binary-encounter-Bethe (BEB) theory on G0W0 levels//ωB97X-D3(BJ) run on gaseous [AlI3]2, name: aluminium triiodide dimer (remark: not checked against measurements) finished: electron energy at the peak of the ionisation cross section = 52 eV
binary-encounter-Bethe (BEB) theory on G0W0 levels//ωB97X-D3(BJ) run on gaseous BCl2(StBu), name: (tert-butanethiolato)dichloroborane (remark: not checked against measurements) finished: electron energy at the peak of the ionisation cross section = 70 eV
binary-encounter-Bethe (BEB) theory on G0W0 levels//ωB97X-D3(BJ) run on gaseous SiMe2(CF3), name: dimethyl(trifluoromethyl)silicon (remark: not checked against measurements) finished: electron energy at the peak of the ionisation cross section = 86 eV
binary-encounter-Bethe (BEB) theory on G0W0 levels//ωB97X-D3(BJ) run on gaseous CBrI3, name: bromotriiodomethane (remark: not checked against measurements) finished: electron energy at the peak of the ionisation cross section = 56 eV
binary-encounter-Bethe (BEB) theory on G0W0 levels//ωB97X-D3(BJ) run on gaseous InMeBr2, name: dibromo(methyl)indium (remark: not checked against measurements) finished: electron energy at the peak of the ionisation cross section = 66 eV
binary-encounter-Bethe (BEB) theory on G0W0 levels//ωB97X-D3(BJ) run on gaseous GaCl(PH3), name: chloro(phosphine)gallium (remark: not checked against measurements) finished: electron energy at the peak of the ionisation cross section = 62 eV
binary-encounter-Bethe (BEB) theory on G0W0 levels//ωB97X-D3(BJ) run on gaseous InF2Br, name: bromodifluoroindium (remark: not checked against measurements) finished: electron energy at the peak of the ionisation cross section = 92 eV
binary-encounter-Bethe (BEB) theory on G0W0 levels//ωB97X-D3(BJ) run on gaseous SeO(OH)2, name: dihydroxooxoselenium (remark: not checked against measurements) finished: electron energy at the peak of the ionisation cross section = 89 eV